We ran r²SCAN+rVV10 on a free-standing (-111) slab of monoclinic (P21/c) Hf₀.₅Zr₀.₅O₂ with 5 cation layers (Hf and Zr in alternate planes, with 3 NH3 taken up on each face per 44 Å² cell) (remark: not checked against measurements; sensitive to the arrangement of H) and found that its average bond length of 4-fold coordinated O at the surface with the lower vacuum level is 2.18 Å, its mean Bader charge on O atoms coordinated by 4 cations on the lower-vacuum-level face is -1.35 e, its average bond length of OH bonded to 1 cation on the surface with the lower vacuum level is 2.13 Å and its mean QTAIM charge of OH bonded to 1 cation at the surface with the lower vacuum energy level is -0.72 e.

We ran r²SCAN+rVV10 on a free-standing (111) slab of monoclinic (P21/c) HfO₂ with 5 cation layers (with 1 HF taken up on each face per 49 Å² cell) (remark: not checked against measurements) and found that its ⟨dM–O⟩ for surface μ_4-O is 2.19 Å, its average q_Bader of surface O bound to 4 cations is -1.34 e, its mean surface M–(μ_2-OH) distance is 2.12 Å and its mean QTAIM charge of surface OH with 2 nearest-neighbour cations is -0.65 e.